First-principles data

Calculations on CaS2 (calcium disulfide) (I4/mcm, No. 140) with PBEsol on HSE06 bands + spin-orbit coupling yield a μ_n (directional avg., T = 300 K) of 26.45 cm2/V·s, a μ_e,ab (300 K) of 35.22 cm2/V·s, a c-axis component of the electron mobility tensor at 300 K of 8.913 cm2/V·s, a directionally averaged hole mobility at 300 K of 65.50 cm2/V·s, an in-plane (ab) hole mobility at 300 K of 86.24 cm2/V·s and a μ_h (∥ c, 300 K) of 24.02 cm2/V·s.
With PBEsol on HSE06 bands + spin-orbit coupling, we obtain for BeOsGe (I4mm) a μ_n (directional avg., T = 300 K) of 182.9 cm2/V·s, a μ_e,ab (300 K) of 143.4 cm2/V·s, a c-axis component of the electron mobility tensor at 300 K of 261.8 cm2/V·s, a directionally averaged hole mobility at 300 K of 506.5 cm2/V·s, an in-plane (ab) hole mobility at 300 K of 405.8 cm2/V·s and a μ_h (∥ c, 300 K) of 707.9 cm2/V·s.
Calculations on GeSi5 (I-4m2, No. 119) (-0.8% uniaxial strain along [001]) with PBEsol on HSE06 bands + spin-orbit coupling (remark: doubtful) yield a μ_n (directional avg., T = 300 K) of 1933 cm2/V·s, an electron mobility along the stress direction at 300 K of 404.4 cm2/V·s, a mean electron mobility transverse to the applied stress at 300 K of 2697 cm2/V·s, a directionally averaged hole mobility at 300 K of 1571 cm2/V·s, a 300 K mobility of holes in the loading direction of 1563 cm2/V·s and an average μ_h normal to the stress axis at 300 K of 1575 cm2/V·s.
Calculations on AlN (aluminum nitride) (Fm-3m, No. 225) with PBEsol on HSE06 bands + spin-orbit coupling yield a μ_n (directional avg., T = 300 K) of 812.8 cm2/V·s, an average electron mobility μ_e parallel to the strain plane at 300 K of 812.8 cm2/V·s, an electron mobility μ_e normal to the strain plane at 300 K of 812.8 cm2/V·s, a directionally averaged hole mobility at 300 K of 70.92 cm2/V·s, a ⟨μ_h⟩ in the strained plane (300 K) of 70.92 cm2/V·s and a hole mobility perpendicular to the strained plane at 300 K of 70.92 cm2/V·s. In the lab, AlN (P63mc) shows an electron mobility of 426 cm²/(V s). In the lab, AlN (wurtzite, P63mc) shows a hole mobility of 14 cm²/(V s) (300 K, intrinsic).
With PBEsol on HSE06 bands + spin-orbit coupling, we obtain for ordered Sc0.25In0.25Al0.5N (R3m, No. 160) (+0.5% biaxial strain in the (0001) plane) a μ_n (directional avg., T = 300 K) of 140.8 cm2/V·s, an average electron mobility μ_e parallel to the strain plane at 300 K of 156.2 cm2/V·s, an electron mobility μ_e normal to the strain plane at 300 K of 109.8 cm2/V·s, a directionally averaged hole mobility at 300 K of 92.73 cm2/V·s, a ⟨μ_h⟩ in the strained plane (300 K) of 42.21 cm2/V·s and a hole mobility perpendicular to the strained plane at 300 K of 193.8 cm2/V·s.
Calculations on Al3InN3P (Pm, No. 6) with PBEsol on HSE06 bands + spin-orbit coupling yield a μ_n (directional avg., T = 300 K) of 705.4 cm2/V·s, an average electron mobility μ_e parallel to the strain plane at 300 K of 717.9 cm2/V·s, an electron mobility μ_e normal to the strain plane at 300 K of 680.3 cm2/V·s, a directionally averaged hole mobility at 300 K of 77.61 cm2/V·s, a ⟨μ_h⟩ in the strained plane (300 K) of 109.8 cm2/V·s and a hole mobility perpendicular to the strained plane at 300 K of 13.24 cm2/V·s.
With PBEsol on HSE06 bands + spin-orbit coupling, we obtain for ZnSiN2 (zinc silicon nitride) (I-42d, No. 122) a μ_n (directional avg., T = 300 K) of 392.4 cm2/V·s, a μ_e,ab (300 K) of 439.4 cm2/V·s, a c-axis component of the electron mobility tensor at 300 K of 298.5 cm2/V·s, a directionally averaged hole mobility at 300 K of 45.06 cm2/V·s, an in-plane (ab) hole mobility at 300 K of 46.13 cm2/V·s and a μ_h (∥ c, 300 K) of 42.91 cm2/V·s.
Calculations on BeNNa (P6_3/mmc, No. 194) with PBEsol on HSE06 bands + spin-orbit coupling yield a μ_n (directional avg., T = 300 K) of 199.7 cm2/V·s, a μ_e,ab (300 K) of 166.3 cm2/V·s and a c-axis component of the electron mobility tensor at 300 K of 266.6 cm2/V·s.
With PBEsol on HSE06 bands + spin-orbit coupling, we obtain for ordered Sr0.75Ba0.25S (Cmmm, No. 65) a μ_n (directional avg., T = 300 K) of 44.39 cm2/V·s.
With PBEsol on HSE06 bands + spin-orbit coupling, we obtain for In2GaAlN4 (P3m1) a μ_n (directional avg., T = 300 K) of 1214 cm2/V·s, a μ_e,ab (300 K) of 1230 cm2/V·s, a c-axis component of the electron mobility tensor at 300 K of 1182 cm2/V·s, a directionally averaged hole mobility at 300 K of 36.16 cm2/V·s, an in-plane (ab) hole mobility at 300 K of 53.03 cm2/V·s and a μ_h (∥ c, 300 K) of 2.442 cm2/V·s.
With PBEsol on HSE06 bands + spin-orbit coupling, we obtain for Ba2Ca2OP2 (I4/mmm, No. 139) a μ_n (directional avg., T = 300 K) of 119.7 cm2/V·s, a μ_e,ab (300 K) of 157.6 cm2/V·s and a c-axis component of the electron mobility tensor at 300 K of 43.87 cm2/V·s.
With PBEsol on HSE06 bands + spin-orbit coupling, we obtain for rock-salt zinc oxide (+1.8% shear strain between [110] and [001]) a μ_n (directional avg., T = 300 K) of 414.2 cm2/V·s. Experimentally, ZnO (P63mc) has an electron mobility of 190 cm²/(V s) (single crystal, 9e+16 carriers per cm³, 298 K, Hall mobility, n-type, van der Pauw).